DFT results

- NH₂/NH-terminated β-Si₃N₄(0001) with 6.0 NH₂ nm⁻² and 6.0 NH nm⁻², Si atom (in C2H10N3Si; bonded to H and 2 N, and to N of the surface) of the adsorbed product of the step N-SiH(NMe2)2* + N2H4 → N-SiH(NMe2)(NHNH2)* + HNMe2 (earlier: SiH(NMe2)3 binds at N-H and loses NMe2 as HNMe2), at a coverage of 0.67/nm²: r2SCAN on r2SCAN+rVV10 geometries (remark: the product may have lower forms) ground-state partial charge on Si from Bader analysis 2.98 e, Q_Bader of Si (final state, incl. core-hole charge) 2.76 e, Bader electrons gained by the adsorbate upon core-hole creation (overestimates the charge transfer) 0.32
- Si(100)-(2×1) with one OH and one H coadsorbed on each dimer in a non-alternating arrangement along the row, surface Si atom (bonded to 3 Si, and to F of the adsorbate; 2.9 Å below the adsorbate-free surface's top heavy atom) beside reacted SF4 (split into F2S (with no bond to the surface) and 2 × F (on Si)), at a coverage of 0.85/nm²: r2SCAN on r2SCAN+rVV10 geometries (remark: the surface is metastable, as it has a lower form; other products may be lower) ground-state partial charge on Si from Bader analysis 0.60 e, Q_Bader of Si (final state, incl. core-hole charge) -0.39 e
- quartz (silicon dioxide) in P3₂21, defect pair of a substitutional C impurity at the O site and Li in an interstitial position, net charge -1 e: DFT-r2SCAN Bader partial charge q on one silicon atom lying 0.7 Å from the defect center 3.10 e, Bader partial charge q on one oxygen atom lying 1.1 Å from the defect center -1.64 e, 2-atom average of the O net atomic charge (Bader) at 1.8 Å from the defect center -1.62 e, Bader partial charge q on one oxygen atom lying 2.7 Å from the defect center -1.57 e, Bader partial charge q on one oxygen atom lying 3.3 Å from the defect center -1.62 e, Bader partial charge q on one silicon atom lying 3.4 Å from the defect center 3.10 e